Ba$_2$CaGa$_2$P$_4$ [C2/m]; HSE06 + SOC; undoped conductivity σ divided by scattering time τ at 600 K: 0.0029 ×10¹⁸ per Ω m s; undoped conductivity σ divided by scattering time τ at 900 K: 0.083 ×10¹⁸ per Ω m s
Ca$_2$In$_2$O$_5$ [Ima2], electron transport; HSE06 + SOC; Seebeck coefficient at 300 K and a carrier concentration of 1e+18 cm⁻³: -361 μV K⁻¹; Seebeck coefficient at 300 K and a carrier concentration of 1e+19 cm⁻³: -175 μV K⁻¹; Seebeck coefficient at 300 K and a carrier concentration of 1e+20 cm⁻³: -51 μV K⁻¹
PdTiTeO6 [P-31c]; r²SCAN; root-mean-square displacement of Pd along one axis at 0 K: 0.035 angstrom; root-mean-square displacement of Ti along one axis at 0 K: 0.041 angstrom; root-mean-square displacement of Te along one axis at 0 K: 0.030 angstrom; root-mean-square displacement of O along one axis at 0 K: 0.054 angstrom
Cu$_2$ZnSnSe$_3$S [P1], hole carriers; r2SCAN + SOC (remark: The undoped crystal's own electrons and holes change the coefficient by 10 μV/K or more up to 10¹⁸ per cm³ at 300 K, up to 10¹⁹ at 600 K and up to 10²⁰ at 900 K, and the second set's often at heavier doping and lower temperature too. Those values, of which some even have their sign reversed, hang on the gap, and on giving electrons and holes the same relaxation time. r2SCAN usually makes a gap too narrow. HSE06 gives these bands a gap of 0.86 eV); Seebeck coefficient at 300 K and a carrier concentration of 1e+18 cm⁻³: 423 μV K⁻¹; Seebeck coefficient at 300 K and a carrier concentration of 1e+19 cm⁻³: 333 μV K⁻¹; Seebeck coefficient at 300 K and a carrier concentration of 1e+20 cm⁻³: 176 μV K⁻¹; Seebeck coefficient at 300 K and a carrier concentration of 1e+21 cm⁻³: 67 μV K⁻¹
BaMg3Sn2 [C2/m]; r²SCAN; square root of the a-axis mean-square displacement of Ba at 298 K: 0.124 angstrom; r.m.s. amplitude of vibration of barium parallel to the b axis at 298 K: 0.110 angstrom; rms displacement of Ba along c at 298 K: 0.125 angstrom; square root of the a-axis mean-square displacement of Mg at 298 K: 0.117 angstrom; r.m.s. amplitude of vibration of magnesium parallel to the b axis at 298 K: 0.120 angstrom; rms displacement of Mg along c at 298 K: 0.120 angstrom
Mg(HSeO$_3$)$_2$ [P2$_1$/c], at a temperature of 300 K; r²SCAN; κ$_L$: 3.0 W m-1 K-1; isotopically pure lattice thermal conductivity: 3.1 W m-1 K-1; phonon thermal conductivity κ$_{ph}$ in grains of size 100 nm: 2.4 W m-1 K-1; lattice thermal diffusivity: 1.4 mm²/s; C$_V$/V: 2.21 MJ/(m³ K); heat-capacity-weighted anharmonic phonon linewidth as a percentage of frequency: 3.2
ZnCrRhO$_4$ [Imma]; r2SCAN+U (remark: without LO-TO splitting); highest optical phonon frequency at Γ: 651 cm-1
ordered Cd$_{0.5}$Zn$_{0.5}$Se [Cm], electron transport; HSE06 + SOC; (PF/τ)_max (300 K): 1.4 ×10¹⁰ W/(m K² s); (PF/τ)_max (600 K): 3.8 ×10¹⁰ W/(m K² s); (PF/τ)_max (900 K): 6.9 ×10¹⁰ W/(m K² s)
Nb$_2$CAs MAX phase; r²SCAN (remark: without LO-TO splitting); highest optical phonon frequency at Γ: 597 cm-1
C$_3$H$_5$NO$_2$SZn [P2$_1$2$_1$2$_1$]; r2SCAN and r2SCAN+rVV10 (remark: signs depend on the cell's orientation); linear EO (Pockels) coefficient r$_{41}$: -0.29 pm/V; linear EO (Pockels) coefficient r$_{52}$: 0.27 pm/V; linear EO (Pockels) coefficient r$_{63}$: 0.11 pm/V
Nb$_2$Rh$_2$GaSb [I$\bar{4}$2d], hole carriers; r2SCAN + SOC (remark: The undoped crystal's own electrons and holes change the coefficient by 10 μV/K or more up to 10¹⁸ per cm³ at 600 K and up to 10¹⁹ at 900 K, and the second set's often at heavier doping and lower temperature too. Those values, of which some even have their sign reversed, hang on the gap, and on giving electrons and holes the same relaxation time. HSE06 gives these bands a gap of 0.91 eV); (PF/τ)_max (300 K): 9.7 ×10¹⁰ W/(m K² s); (PF/τ)_max (600 K): 27 ×10¹⁰ W/(m K² s); (PF/τ)_max (900 K): 42 ×10¹⁰ W/(m K² s)
Hg$_2$Cd$_2$ZnTe$_5$ [I$\bar{4}$m2]; HSE06 + SOC; undoped Seebeck coefficient at 300 K in the density-of-states scattering model: -1001 μV K⁻¹; undoped Seebeck coefficient at 600 K in the density-of-states scattering model: -500 μV K⁻¹; undoped Seebeck coefficient at 900 K in the density-of-states scattering model: -328 μV K⁻¹